DFT results

Within hybrid DFT (HSE06), AgAu₂TeSe₃I (space group No. 8) (+3% [001] uniaxial strain) is found to have a calculated energy band gap of 1.47 eV.
Within MACE-MPA-0 (machine-learned potential), Cu₃SbTe₄ (space group No. 12) is found to have a bulk modulus B of 44 GPa.
Ag₃Zn (space group No. 139) was studied in hybrid DFT (HSE06), where its ΔHf equals -0.03 eV per atom.
Within MACE-MPA-0 (machine-learned potential), Ti₄AuAg (space group No. 123) is found to have a Hill shear modulus of 45.97 GPa, a modulus of elasticity (Hill average) of 123.1 GPa, an elastic constant C11 of 204.0 GPa, an elastic constant C12 of 67.31 GPa, an elastic constant C13 of 113.8 GPa and an elastic constant C33 of 151.7 GPa.